DFT results

rock-salt SnSe (Fm3̄m), (110) face, 10.5 Å film by PET-OMat-S (machine-learned potential) => surface energy 0.36 J/m2
Cd₃Hg₂SeTe₄ (I4̄m2), (100) face, 7.0 Å film by DFT (PBE) => surface energy 0.19 J/m2
PbCdSSe (R3m), (11-20) surface, 6.1 Å film by PET-MAD-S 1.6 (machine-learned potential) => surface energy 0.38 J/m2
3C-AlN, (110) face, 15.5 Å film by RPBE (remark: doubtful: it includes the strain energy of another functional's geometry) => surface energy 2.12 J/m2
WMoN (I4₁md), (110) face, 7.5 Å film by MACE-MPA-0 (machine-learned potential) => surface energy 2.29 J/m2
HfZrN₂ (P4/mmm), (110) face, 6.8 Å film by PET-OMAD-S (machine-learned potential) => surface energy 1.41 J/m2
PtPb (P6₃/mmc), (101̄0) face, 7.6 Å film by PET-MAD-S 1.6 (machine-learned potential) => surface energy 0.71 J/m2
Cd3F2Br4 (I4/mmm), (100) surface, 7.9 Å film by PET-MAD-S 1.6 (machine-learned potential) => surface energy 0.13 J/m2
Pt₃Pd₂ (C2/m), (001) face, 4.4 Å film by DFT (PBEsol) => surface energy 2.15 J/m2
Pd₂GeSi (P2₁), (100) face, 14.8 Å film by r2SCAN meta-GGA (remark: doubtful: it includes the strain energy of another functional's geometry) => surface energy 0.63 J/m2
TiNiSi (P4/nmm), (100) face, 7.2 Å film by MACE-MPA-0 (machine-learned potential) => surface energy 2.33 J/m2
cubic SrF₂ (Fm3̄m), (311) face, 10.6 Å film by PW91 (remark: doubtful: it includes the strain energy of another functional's geometry) => surface energy 0.81 J/m2; vs lab value: SrF2 (fluorite, Fm-3m): surface energy 0.42 J/m² (controlled cleavage)
Ge₃Si₆C (Cm), (010) face, 5.6 Å film by DFT (PBEsol) => surface energy 1.29 J/m2
CoNbO4 (C2/m), (100) surface, 11.5 Å film by PBEsol+U (remark: doubtful: it includes the strain energy of another functional's geometry) => surface energy 1.55 J/m2
Zr₂Al (I4/mcm), (101) face, 4.2 Å film by r2SCAN meta-GGA => surface energy 1.78 J/m2
Hg₃ZnSe₂Te₂ (Cm), (010) face, 4.4 Å film by DFT (PBEsol) => surface energy 0.16 J/m2